[r2SCAN+U+rVV10] tetragonal Cs2CuMnI6 (I4/mmm, tetragonal): I 5p electron count per atom (filled states) = 5.5, VBM-referenced center of mass of the occupied I 5p partial DOS = -1.76 eV
[r2SCAN+rVV10] MgCPH6Cl3 (P1): C 2p electron count per atom (filled states) = 3.6, P 3p electron count per atom (filled states) = 2.9, H 1s electron count per atom (filled states) = 0.7, VBM-referenced center of mass of the occupied H 1s partial DOS = -4.91 eV, Cl 3p electron count per atom (filled states) = 5.8, VBM-referenced center of mass of the occupied Cl 3p partial DOS = -1.05 eV
[r²SCAN] monoclinic KPbB5O9 (P21/c, monoclinic): K 3p electron count per atom (filled states) = 6.0, VBM-referenced center of mass of the occupied K 3p partial DOS = -11.15 eV, Pb 6s electron count per atom (filled states) = 1.9, VBM-referenced center of mass of the occupied Pb 6s partial DOS = -4.87 eV, Pb 6p electron count per atom (filled states) = 0.8, VBM-referenced center of mass of the occupied Pb 6p partial DOS = -2.71 eV
[r²SCAN] tetragonal Mg5Ga4Sn (P4/mmm, tetragonal): Ga 4s electron count per atom (filled states) = 1.5, Ga 4s-band center vs. EF (occupied states) = -5.99 eV, Ga 4p electron count per atom (filled states) = 2.8, Ga 4p-band center vs. EF (occupied states) = -3.02 eV, Sn 5s electron count per atom (filled states) = 1.7, Sn 5s-band center vs. EF (occupied states) = -7.28 eV
[r²SCAN] monoclinic Sc4SiSe3 (P2/c, monoclinic): Sc 3d electron count per atom (filled states) = 1.9, Sc 3d-band center vs. EF (occupied states) = -3.08 eV, Si 3p electron count per atom (filled states) = 3.4, Si 3p-band center vs. EF (occupied states) = -2.33 eV, Se 4p electron count per atom (filled states) = 4.8, Se 4p-band center vs. EF (occupied states) = -4.87 eV
[r²SCAN] Ti2Pd2InBi (I-42d): Ti 3d electron count per atom (filled states) = 2.7, VBM-referenced center of mass of the occupied Ti 3d partial DOS = -1.50 eV, Pd 4d electron count per atom (filled states) = 9.2, VBM-referenced center of mass of the occupied Pd 4d partial DOS = -3.89 eV, In 5s electron count per atom (filled states) = 1.2, VBM-referenced center of mass of the occupied In 5s partial DOS = -5.73 eV
[r²SCAN] tetragonal Pd4CuAgAu2 (P4/mmm, tetragonal): Au 5d electron count per atom (filled states) = 9.7, Au 5d-band center vs. EF (occupied states) = -4.10 eV
[r²SCAN] TlClO4 (Pnma): Tl 6s electron count per atom (filled states) = 2.0, VBM-referenced center of mass of the occupied Tl 6s partial DOS = -1.73 eV, Tl 6p electron count per atom (filled states) = 0.4, VBM-referenced center of mass of the occupied Tl 6p partial DOS = -4.68 eV, Cl 3p electron count per atom (filled states) = 1.4, VBM-referenced center of mass of the occupied Cl 3p partial DOS = -7.33 eV
[r²SCAN] trigonal Ti3GeCN (P-3m1, trigonal): C 2p electron count per atom (filled states) = 3.3, C 2p-band center vs. EF (occupied states) = -3.56 eV, N 2p electron count per atom (filled states) = 4.2, N 2p-band center vs. EF (occupied states) = -5.55 eV
[r²SCAN] orthorhombic SrAu2 (Imma, orthorhombic): Au 5d electron count per atom (filled states) = 9.8, Au 5d-band center vs. EF (occupied states) = -4.45 eV
[r²SCAN] Y2In3Sn3 (Pmmm): Sn 5s electron count per atom (filled states) = 1.4, Sn 5s-band center vs. EF (occupied states) = -7.16 eV, Sn 5p electron count per atom (filled states) = 2.5, Sn 5p-band center vs. EF (occupied states) = -3.10 eV
[r2SCAN+U] trigonal HgZnCoF6 (P-31c, trigonal): Hg 5d electron count per atom (filled states) = 9.9, VBM-referenced center of mass of the occupied Hg 5d partial DOS = -4.74 eV, Zn 3d electron count per atom (filled states) = 10, VBM-referenced center of mass of the occupied Zn 3d partial DOS = -4.08 eV, Co 3d electron count per atom (filled states) = 7.1, VBM-referenced center of mass of the occupied Co 3d partial DOS = -2.07 eV
[r²SCAN] tetragonal Ba2NiPt4Sn3 (P-4m2, tetragonal): Sn 5s electron count per atom (filled states) = 1.6, Sn 5s-band center vs. EF (occupied states) = -7.64 eV, Sn 5p electron count per atom (filled states) = 2.9, Sn 5p-band center vs. EF (occupied states) = -3.22 eV
[r2SCAN+rVV10] monoclinic C20H18Cr (P21/c, monoclinic): Cr 3d electron count per atom (filled states) = 4.7, VBM-referenced center of mass of the occupied Cr 3d partial DOS = -2.33 eV, C 2p electron count per atom (filled states) = 3.1, VBM-referenced center of mass of the occupied C 2p partial DOS = -6.90 eV, H 1s electron count per atom (filled states) = 0.6, VBM-referenced center of mass of the occupied H 1s partial DOS = -7.29 eV
[r²SCAN] tetragonal Co3CrN4 (I-42m, tetragonal): Co 3d electron count per atom (filled states) = 7.4, Co 3d-band center vs. EF (occupied states) = -2.73 eV, Cr 3d electron count per atom (filled states) = 4.4, Cr 3d-band center vs. EF (occupied states) = -3.31 eV, N 2p electron count per atom (filled states) = 4.2, N 2p-band center vs. EF (occupied states) = -5.22 eV
[r2SCAN+rVV10] rhombohedral CsRbBi (R3m, rhombohedral): Cs 5p electron count per atom (filled states) = 6.0, VBM-referenced center of mass of the occupied Cs 5p partial DOS = -9.83 eV, Rb 4p electron count per atom (filled states) = 6.0, VBM-referenced center of mass of the occupied Rb 4p partial DOS = -12.63 eV, Bi 6s electron count per atom (filled states) = 1.8, VBM-referenced center of mass of the occupied Bi 6s partial DOS = -9.63 eV
[r²SCAN] monoclinic Sc6AsP3S2 (C2/m, monoclinic): Sc 3d electron count per atom (filled states) = 1.8, Sc 3d-band center vs. EF (occupied states) = -3.40 eV, As 4s electron count per atom (filled states) = 1.6, As 4s-band center vs. EF (occupied states) = -11.33 eV, As 4p electron count per atom (filled states) = 4.1, As 4p-band center vs. EF (occupied states) = -3.14 eV
[r²SCAN] monoclinic Pm4N2S3 (C2/m, monoclinic): Pm 5d electron count per atom (filled states) = 1.7, VBM-referenced center of mass of the occupied Pm 5d partial DOS = -2.40 eV, N 2p electron count per atom (filled states) = 4.0, VBM-referenced center of mass of the occupied N 2p partial DOS = -1.13 eV, S 3p electron count per atom (filled states) = 4.8, VBM-referenced center of mass of the occupied S 3p partial DOS = -2.39 eV
[r²SCAN] tetragonal La3In (I4/mmm, tetragonal): La 5d electron count per atom (filled states) = 2.3, La 5d-band center vs. EF (occupied states) = -1.06 eV, La 4f electron count per atom (filled states) = 0.1, La 4f-band center vs. EF (occupied states) = -0.74 eV, In 5s electron count per atom (filled states) = 1.2, In 5s-band center vs. EF (occupied states) = -5.24 eV
[r2SCAN+U] cuprosklodowskite (CuU2Si2O10(OH)2·6H2O): H 1s electron count per atom (filled states) = 0.4, VBM-referenced center of mass of the occupied H 1s partial DOS = -7.12 eV, Si 3p electron count per atom (filled states) = 0.9, VBM-referenced center of mass of the occupied Si 3p partial DOS = -3.96 eV, O 2p electron count per atom (filled states) = 4.9, VBM-referenced center of mass of the occupied O 2p partial DOS = -3.00 eV
[r2SCAN+U+rVV10] tetragonal SrCoCl4 (I41/a, tetragonal): Co 3d electron count per atom (filled states) = 7.2, VBM-referenced center of mass of the occupied Co 3d partial DOS = -2.76 eV, Cl 3p electron count per atom (filled states) = 5.7, VBM-referenced center of mass of the occupied Cl 3p partial DOS = -1.64 eV
[r2SCAN+rVV10] monoclinic AsSeCl (P21/c, monoclinic): As 4s electron count per atom (filled states) = 1.9, VBM-referenced center of mass of the occupied As 4s partial DOS = -10.23 eV, As 4p electron count per atom (filled states) = 2.6, Se 4p electron count per atom (filled states) = 4.2, VBM-referenced center of mass of the occupied Se 4p partial DOS = -2.63 eV, Cl 3p electron count per atom (filled states) = 5.4
[r2SCAN+rVV10] rhombohedral NaTlIn2Br8 (R32, rhombohedral): Tl 6s electron count per atom (filled states) = 2.0, VBM-referenced center of mass of the occupied Tl 6s partial DOS = -3.65 eV, Tl 6p electron count per atom (filled states) = 0.6, In 5s electron count per atom (filled states) = 0.9, VBM-referenced center of mass of the occupied In 5s partial DOS = -5.76 eV, In 5p electron count per atom (filled states) = 1.5
[r²SCAN] tetragonal CsBa2Al2F11 (I4/mmm, tetragonal): F 2p electron count per atom (filled states) = 5.7, VBM-referenced center of mass of the occupied F 2p partial DOS = -1.34 eV
[r2SCAN+U] CuCoF5 (Immm): Cu 3d electron count per atom (filled states) = 9.1, VBM-referenced center of mass of the occupied Cu 3d partial DOS = -2.42 eV, Co 3d electron count per atom (filled states) = 6.7, VBM-referenced center of mass of the occupied Co 3d partial DOS = -5.08 eV, F 2p electron count per atom (filled states) = 5.7, VBM-referenced center of mass of the occupied F 2p partial DOS = -2.99 eV
[r²SCAN] ScRhB4 (Cmmm): Sc 3d electron count per atom (filled states) = 1.7, Sc 3d-band center vs. EF (occupied states) = -3.62 eV, Rh 4d electron count per atom (filled states) = 7.9, Rh 4d-band center vs. EF (occupied states) = -4.17 eV, B 2p electron count per atom (filled states) = 2.6, B 2p-band center vs. EF (occupied states) = -5.17 eV
[r²SCAN] Y2PdAl6Si4 (R-3m): Y 4d electron count per atom (filled states) = 2.1, Y 4d-band center vs. EF (occupied states) = -2.98 eV, Pd 4d electron count per atom (filled states) = 9.3, Pd 4d-band center vs. EF (occupied states) = -4.77 eV, Al 3p electron count per atom (filled states) = 2.0, Al 3p-band center vs. EF (occupied states) = -4.41 eV
[r²SCAN] monoclinic Ba3IrAu (P21/m, monoclinic): Ba 5p electron count per atom (filled states) = 6.0, Ba 5p-band center vs. EF (occupied states) = -14.35 eV, Ir 5d electron count per atom (filled states) = 8.3, Ir 5d-band center vs. EF (occupied states) = -2.67 eV, Au 5d electron count per atom (filled states) = 9.9, Au 5d-band center vs. EF (occupied states) = -4.58 eV
[r²SCAN] orthorhombic BaAg2InGa (Imm2, orthorhombic): In 5p electron count per atom (filled states) = 2.5, In 5p-band center vs. EF (occupied states) = -2.40 eV, Ga 4s electron count per atom (filled states) = 1.3, Ga 4s-band center vs. EF (occupied states) = -6.21 eV, Ga 4p electron count per atom (filled states) = 2.7, Ga 4p-band center vs. EF (occupied states) = -2.26 eV
[r²SCAN] monoclinic GdHfF7 (P21, monoclinic): Gd 5d electron count per atom (filled states) = 0.9, VBM-referenced center of mass of the occupied Gd 5d partial DOS = -2.39 eV, Gd 4f electron count per atom (filled states) = 7.0, VBM-referenced center of mass of the occupied Gd 4f partial DOS = -0.53 eV, Hf 5d electron count per atom (filled states) = 1.4, VBM-referenced center of mass of the occupied Hf 5d partial DOS = -2.82 eV
[r2SCAN+U] monoclinic CaLaCuFeO6 (Pc, monoclinic): Fe 3d electron count per atom (filled states) = 5.6, Fe 3d-band center vs. EF (occupied states) = -5.65 eV, O 2p electron count per atom (filled states) = 5.0, O 2p-band center vs. EF (occupied states) = -2.49 eV
[r²SCAN] cubic PaRu3 (Pm-3m, cubic): Pa 6d electron count per atom (filled states) = 3.1, Pa 6d-band center vs. EF (occupied states) = -3.04 eV, Pa 5f electron count per atom (filled states) = 1.8, Pa 5f-band center vs. EF (occupied states) = -1.60 eV, Ru 4d electron count per atom (filled states) = 7.1, Ru 4d-band center vs. EF (occupied states) = -2.29 eV